Q: What does r2SCAN give for the (010) face of S6Sn5 in C2/m (16.9 Å film)?
A: The avg. NN distance r_NN is 2.596 Å, the geometric slab thickness excluding atomic radii is 15.15 Å and the shortest interatomic distance d_min is 2.443 Å.

Q: What does r2SCAN give for the (10-10) face of CMn2Zn in P63/mmc (7.3 Å film)?
A: The avg. NN distance r_NN is 2.121 Å, the geometric slab thickness excluding atomic radii is 6.466 Å and the shortest interatomic distance d_min is 1.955 Å.

Q: What does r2SCAN give for the (110) surface of Hf5NbFe4 in P4/mmm (8.8 Å film)?
A: The avg. NN distance r_NN is 2.627 Å, the geometric slab thickness excluding atomic radii is 6.736 Å and the shortest interatomic distance d_min is 2.524 Å.

Task: estimate the PBEsol result for a (100)-cut slab of C2CoSc (about 12 Å thick, with Ir for the outermost Co).
Answer: avg. NN distance r_NN 1.738 Å, vertical distance between the top and bottom atoms 10.33 Å and shortest interatomic distance between a substituted site and the remainder of the film 2.021 Å

Task: estimate the r2SCAN result for the (110) face of CaZn5Zr4 in P4/mmm (9.5 Å film).
Answer: avg. NN distance r_NN 2.834 Å, geometric slab thickness excluding atomic radii 8.165 Å and shortest interatomic distance d_min 2.734 Å

Q: What does HSE06 give for the (100) face of Cl2Cs2I2Sn in I4/mmm (13.8 Å film)?
A: The avg. NN distance r_NN is 3.117 Å, the geometric slab thickness excluding atomic radii is 11.29 Å and the shortest interatomic distance d_min is 2.648 Å.

Task: estimate the HSE06 result for the (101) face of digallium pentatelluride in I4/m (10.3 Å film).
Answer: avg. NN distance r_NN 2.610 Å, geometric slab thickness excluding atomic radii 9.310 Å and shortest interatomic distance d_min 2.530 Å

Q: What does r2SCAN give for the (100) face of Au4Cu4In in I4/m (8.0 Å film)?
A: The avg. NN distance r_NN is 2.574 Å, the geometric slab thickness excluding atomic radii is 6.944 Å and the shortest interatomic distance d_min is 2.488 Å.

Q: What does PBEsol give for a (11-20)-cut slab of BaCuGeSr (about 9 Å thick (on the ordered crystal's own axes), with Li for the outermost Ba)?
A: The avg. NN distance r_NN is 2.655 Å, the vertical distance between the top and bottom atoms is 6.530 Å and the shortest interatomic distance between a substituted site and the remainder of the film is 2.613 Å.

Task: estimate the r2SCAN result for the (001) surface of PdBiAs in P213 (9.5 Å film).
Answer: avg. NN distance r_NN 2.554 Å, geometric slab thickness excluding atomic radii 7.822 Å and shortest interatomic distance d_min 2.436 Å

Q: What does r2SCAN give for the (001) surface of TiVGe in Pnma (12.0 Å film)?
A: The avg. NN distance r_NN is 2.532 Å, the geometric slab thickness excluding atomic radii is 10.42 Å and the shortest interatomic distance d_min is 2.495 Å.

Task: estimate the r2SCAN result for the (010) surface of Ca3Pd2Au in Cmmm (22.2 Å film).
Answer: avg. NN distance r_NN 2.986 Å, geometric slab thickness excluding atomic radii 20.24 Å and shortest interatomic distance d_min 2.878 Å

Task: estimate the r2SCAN result for the (100) face of NiPt2Ta in Pmmn (11.0 Å film).
Answer: avg. NN distance r_NN 2.628 Å, geometric slab thickness excluding atomic radii 8.892 Å and shortest interatomic distance d_min 2.576 Å

Task: estimate the r2SCAN result for the (001) face of Ge3Sc in Cmcm (5.7 Å film).
Answer: avg. NN distance r_NN 2.575 Å, geometric slab thickness excluding atomic radii 4.092 Å and shortest interatomic distance d_min 2.431 Å

Q: What does r2SCAN give for the (110) face of Al2Ge4Sr3 in C2/m (15.8 Å film)?
A: The avg. NN distance r_NN is 2.740 Å, the geometric slab thickness excluding atomic radii is 14.88 Å and the shortest interatomic distance d_min is 2.499 Å.

Task: estimate the PBEsol result for a (100)-cut slab of HfSbY (about 8 Å thick (on the ordered crystal's own axes), with Lu for the outermost Y).
Answer: avg. NN distance r_NN 3.011 Å, vertical distance between the top and bottom atoms 6.660 Å and shortest interatomic distance between a substituted site and the remainder of the film 3.053 Å